| crystal | method | d_reactant(Se-O), leaving ligand [Å] | total Wiberg-Mayer bond index to the leaving ligand | relaxed force constant of the dissociating bond [N/m] | Bader charge of the leaving ligand in the reactant [e] | unrelaxed electronic dissociation energy [kJ mol⁻¹] |
|---|---|---|---|---|---|---|
| gas-phase reaction Se(OMe)2 → Se(OMe) + OMe | PBE0-D3(BJ) | 1.778 | 0.88 | 354 | -0.49 | 247 |
| gas-phase reaction Se(OEt)2 → Se(OEt) + OEt | PBE0-D3(BJ) | 1.777 | 0.88 | 355 | -0.48 | 252 |